Simulation summary

La₃InAl₂ (P3̄m1)
functional: r2SCAN
Re εr at 633 nm wavelength: -3.4
imaginary part of the dielectric constant at a wavelength of 633 nm: 20

Ti₆PtSn (Pm3̄)
functional: r2SCAN
Re εr at 633 nm wavelength: -11
imaginary part of the dielectric constant at a wavelength of 633 nm: 18

Zr₂Ir₂Ga (Immm)
functional: r2SCAN
Re εr at 633 nm wavelength: -0.48
imaginary part of the dielectric constant at a wavelength of 633 nm: 13

ScCuAs₂ (I4/mmm)
functional: r2SCAN
Re εr at 633 nm wavelength: 3.9
imaginary part of the dielectric constant at a wavelength of 633 nm: 21

ReGa3 (P42/mnm)
functional: r2SCAN
Re εr at 633 nm wavelength: 8.7
imaginary part of the dielectric constant at a wavelength of 633 nm: 8.9

Rh₅SnGe (P4/mmm)
functional: r2SCAN
Re εr at 633 nm wavelength: -6.2
imaginary part of the dielectric constant at a wavelength of 633 nm: 22

Y3Zr2Sb3 (P63/mcm)
functional: r²SCAN+rVV10
Re εr at 633 nm wavelength: 2.2
imaginary part of the dielectric constant at a wavelength of 633 nm: 14

Zn₄Ga (C2/m)
functional: r2SCAN
Re εr at 633 nm wavelength: -19
imaginary part of the dielectric constant at a wavelength of 633 nm: 36

Sr2Ca3Pd2 (C2/m)
functional: r2SCAN
Re εr at 633 nm wavelength: -8.4
imaginary part of the dielectric constant at a wavelength of 633 nm: 7.8

Zr₄BiAsP₂ (P6̄m2)
functional: r2SCAN
Re εr at 633 nm wavelength: 5.3
imaginary part of the dielectric constant at a wavelength of 633 nm: 20

Ba₂RuPtGa₆ (R3̄m)
functional: r2SCAN
Re εr at 633 nm wavelength: 2.2
imaginary part of the dielectric constant at a wavelength of 633 nm: 17

Co5Rh (Cmmm)
functional: r2SCAN
Re εr at 633 nm wavelength: -7.8
imaginary part of the dielectric constant at a wavelength of 633 nm: 26

Ti₆CTe (R3̄m)
functional: r2SCAN
Re εr at 633 nm wavelength: 6.7
imaginary part of the dielectric constant at a wavelength of 633 nm: 26

Hf2NbC3 (Pnma)
functional: r2SCAN
Re εr at 633 nm wavelength: 7.0
imaginary part of the dielectric constant at a wavelength of 633 nm: 7.5

Pt₂Cu₃Au (P4/mmm)
functional: r2SCAN
Re εr at 633 nm wavelength: -10
imaginary part of the dielectric constant at a wavelength of 633 nm: 16

Sc₆IrAl₅ (Cmmm)
functional: r2SCAN
Re εr at 633 nm wavelength: -0.93
imaginary part of the dielectric constant at a wavelength of 633 nm: 26

Mg₂ZnIn₈ (P4/mmm)
functional: r2SCAN
Re εr at 633 nm wavelength: -40
imaginary part of the dielectric constant at a wavelength of 633 nm: 18

BaCu2 (I41/amd)
functional: r2SCAN
Re εr at 633 nm wavelength: -9.0
imaginary part of the dielectric constant at a wavelength of 633 nm: 14

Sr3GaAlGe2 (Imm2)
functional: r2SCAN
Re εr at 633 nm wavelength: 11
imaginary part of the dielectric constant at a wavelength of 633 nm: 14

KRhPaS₃ (Cmcm)
functional: r2SCAN
Re εr at 633 nm wavelength: 4.1
imaginary part of the dielectric constant at a wavelength of 633 nm: 7.3

Sc₂RuCu (P4/mmm)
functional: r2SCAN
Re εr at 633 nm wavelength: -0.29
imaginary part of the dielectric constant at a wavelength of 633 nm: 16

URuH₅ (Immm)
functional: r2SCAN
Re εr at 633 nm wavelength: 6.5
imaginary part of the dielectric constant at a wavelength of 633 nm: 4.0

La₃Au₄Ge₄ (C2/m)
functional: r2SCAN
Re εr at 633 nm wavelength: 3.7
imaginary part of the dielectric constant at a wavelength of 633 nm: 17

ScZr₂Rh₉ (P4/mmm)
functional: r2SCAN
Re εr at 633 nm wavelength: -15
imaginary part of the dielectric constant at a wavelength of 633 nm: 23

Sc5Ir2Ga5 (Immm)
functional: r2SCAN
Re εr at 633 nm wavelength: 4.4
imaginary part of the dielectric constant at a wavelength of 633 nm: 19

Ti₃IrSe₈ (R3̄m)
functional: r²SCAN+rVV10
Re εr at 633 nm wavelength: 5.3
imaginary part of the dielectric constant at a wavelength of 633 nm: 13

NbFe (Pm3̄m)
functional: r2SCAN
Re εr at 633 nm wavelength: 0.87
imaginary part of the dielectric constant at a wavelength of 633 nm: 19

YbFe₄Ge₂ (P4₂/mnm)
functional: r2SCAN
Re εr at 633 nm wavelength: -3.0
imaginary part of the dielectric constant at a wavelength of 633 nm: 15

Sc₄Ni₃C₅ (C2/m)
functional: r2SCAN
Re εr at 633 nm wavelength: 0.57
imaginary part of the dielectric constant at a wavelength of 633 nm: 12

SrCu2P4 (Fddd)
functional: r2SCAN
Re εr at 633 nm wavelength: 16
imaginary part of the dielectric constant at a wavelength of 633 nm: 7.5

BaPd₄P₂ (Cmmm)
functional: r2SCAN
Re εr at 633 nm wavelength: 0.11
imaginary part of the dielectric constant at a wavelength of 633 nm: 12

RuRhZnGe (F-43m)
functional: r2SCAN
Re εr at 633 nm wavelength: 6.3
imaginary part of the dielectric constant at a wavelength of 633 nm: 15